compound; space group; case; experiment; functional; result
As₅La₈S₃; R3̄m; -; -; HSE06; "DOS near EF (about ±0.4 eV) 0.278 states/eV per atom; VRH shear modulus G 46.26 GPa; modulus of elasticity (Hill average) 115.1 GPa; stiffness matrix element C11 133.9 GPa; stiffness matrix element C12 39.14 GPa; stiffness matrix element C13 53.08 GPa"
MnMoTa₂; P4/mmm; Zr_Ta, 1 of 16 replaced; -; GGA-PBEsol; DOS near EF (about ±0.4 eV) 0.664 states/eV per atom
L12 Pt3Sn; Pm-3m; -; -; r2SCAN+D3(BJ); DOS near EF (about ±0.4 eV) 0.314 states/eV per atom
TaNi6Zn; P4/mmm; -; -; r2SCAN+rVV10; DOS near EF (about ±0.4 eV) 0.747 states/eV per atom
Cu3AsS4; I-42m; Pd substituting for Cu (site 1 of 2), 1 in 15; -; HSE06; DOS near EF (about ±0.4 eV) 0.080 states/eV per atom
Ge₄Rh₅Sr₂; Fmmm; neutral Ge_Rh (site 3 of 3), 33 atoms per supercell; -; GGA-PBEsol; DOS near EF (about ±0.4 eV) 0.405 states/eV per atom
L12 FePd3; Pm-3m; -; ordered moment 2.73 μB (Cu3Au type, for Fe, 300 K, neutron diffraction and magnetization); HISS; "DOS near EF (about ±0.4 eV) 0.366 states/eV per atom; spin polarization near the Fermi level -31.30 %; maximum spin magnetic moment on a single atom 3.912 μ_B"
CuGa₆Sr; P4/mmm; neutral Oᵢ, 32 atoms per supercell; -; r²SCAN; DOS near EF (about ±0.4 eV) 0.214 states/eV per atom